First-principles data

[r²SCAN] amorphous In-Ga-Zn-O (In:Ga:Zn = 3:2:1), O atom (bonded to 2 In and 1 Ga; 3.32 Å from the defect) at an O vacancy (charge 0; the missing O was bonded to 1 In and 2 Ga; nearest metals Ga at 1.5 Å, Ga at 1.7 Å, In at 2.7 Å, Ga at 3.3 Å and Zn at 3.6 Å) (remark: such values missed their lab check; a learned potential made the glass): NQCC C_Q for ¹⁷O = 5.49 MHz, EFG asymmetry parameter η = 0.21
[r2SCAN+rVV10] bare silicon (001) surface with a 2×1 reconstruction, band of the bend of GeH bonded to Ge and two Si (2 modes per cell) at the reacting site after the step Ge2H6(g) → Ge2H5* + H* (at the two atoms of one dimer (bare Ge and bare Ge)), 2.4 nm² cell (remark: not checked against measurements; the product may have lower forms): I_IR per cell (E ⊥ surface) = 0.4 km/mol
[r2SCAN+rVV10] initially bare Mo(211), after adsorbing 8.3 Br per nm², reaction 1/2 Br2(g) → Br(surface), 0.97 nm² cell (remark: this method missed its lab check; r2SCAN+rVV10's magnetism here may be an artefact): avg. reaction energy, zero to current coverage = -2.92 eV, average ΔE of reaction over the coverage range from 6.2 per nm² to the present coverage = -2.46 eV
[DD-PBE0 on HSE06 geometries] hexagonal La2O3, N–N defect pair (N_O–N_O), charge +2, spin 1, on the O site with 6 La at a mean 2.73 Å and the O site with 4 La at a mean 2.39 Å, about Cs symmetry, nucleus: La with 6 O at 2.31 to 2.75 Å and 1 N at 2.70 Å, 2.7 Å from the atom with the most spin: net spin within the atom's Voronoi cell = 0.029 electrons
[PBEsol on r2SCAN geometries] hexagonal WC (tungsten carbide) [No. 187], Pd at an interstitial site (Pd_i) (remark: not checked against measurements): heat of solution of Pd from bulk palladium = 11.22 eV
[r²SCAN] amorphous In-Ga-Zn-O (In:Ga:Zn = 1:2:1), Ga atom (bonded to 4 O; 3.70 Å from the defect) at an O vacancy holding one H (charge -1; as H on metal; the missing O was bonded to 1 In, 1 Ga and 1 Zn; nearest metals In at 1.6 Å, Zn at 1.9 Å, Ga at 2.1 Å, Ga at 3.1 Å and Ga at 3.3 Å) (remark: such values missed their lab check; a learned potential made the glass; it may ionize in a larger cell; metals trap two of the electrons, and in HSE06 such forms are almost never as stable as charge +1; includes a lasting rearrangement of the glass): nuclear quadrupole coupling constant C_Q of ⁷¹Ga = 15.2 MHz, EFG asymmetry parameter η = 0.84
[RPBE on r2SCAN geometries] NbC [Fm-3m], Be migration by the interstitial mechanism (remark: not checked against measurements; the ideal crystal is unstable in this method): migration barrier in all three dimensions = 2.09 eV, solution energy at the highest saddle point, relative to bulk Be = 4.85 eV
[ωB97M-V//ωB97X-D3(BJ)] the gas-phase ligand exchange GeH3Cl + AlH3 → GeH4 + AlH2Cl: κ_Eck at 100 °C for the highest-lying TS = 1, κ_Eck at 200 °C for the highest-lying TS = 1, κ_Eck at 300 °C for the highest-lying TS = 1, κ_Eck at 400 °C for the highest-lying TS = 1
[r²SCAN] C dangling bond back-bonded to three Si atoms near the interface of SiO2 on the polar faces of 4H-SiC (model 2), 0.8 Å into the 4H-SiC from interface 2, the C face, (000-1), of 4H-SiC against SiO2, total charge 0, reaction: C• + H2 → C-H + H (remark: one path at one site in one model; the start is hardly a minimum; the same calculation in HSE06 missed its lab check): barrier for the forward reaction = 0.02 eV, E_FS − E_IS = -0.10 eV
[r²SCAN] cubic OsAl intermetallic [No. 221], Br trapped at a vacancy of Al, Br next to 8 Os and 6 Al, including the vacancy's formation, Br taken from Br2 gas, removed Al referred to the pure element (remark: not checked against measurements): solution energy E_sol excluding zero-point energy = 5.62 eV, heat of solution with zero-point correction = 5.63 eV
[rev-vdW-DF2] AbC AbC-stacked HfSSe/HfS2 heterobilayer with HfSSe on top, ordered S-Hf-Se from the bottom, sites lettered from the bottom, anions in capitals, strained to a common lattice (remark: not checked against measurements; sensitive to the choice of valence shells): van der Waals gap (distance between facing atomic planes) = 2.946 Å
[optB88-vdW//rev-vdW-DF2] the reaction Ti(CH3)Cl3* → Ti(CH3)Cl2* + Cl* on Si/Ti-terminated Ti5Si3(0001) (remark: the same calculation in rev-vdW-DF2 missed its lab check; the program warned about an electronic state; it probably has a faster way to split): energy barrier for the surface reaction from the adsorbed initial state = 0.13 eV, E_TS relative to the gas-phase reactant = -2.70 eV